First-principles data

OSiMe3/OH-terminated a-SiO2 (2.1 and 2.1 groups/nm², respectively), band of the antisymmetric Si-O stretch of O bonded to two Si (the highest in wavenumber of 3 such; one mode per cell), 1.5 nm² surface cell by rev-vdW-DF2 (remark: such values missed their lab check in r2SCAN+rVV10; one small patch, and a learned potential made the glass) -> harmonic normal-mode frequency 1084 cm^-1
otherwise hydrogen-saturated 2×1 silicon (001) surface, band of the Si-Cl stretch of Cl bonded to Si (mixed with the motion of the slab's own bonds; one mode per cell) at the reacting site before the step Cl* + H* → HCl(g) (with one atom from each of two neighbouring top atoms that aren't dimerised (SiH-Cl and SiH-H); each site atom also has an outer H), 2.4 nm² surface cell by r2SCAN+rVV10 -> harmonic normal-mode frequency 533 cm^-1, harmonic wavenumber after deuteration (H → D) 525 cm^-1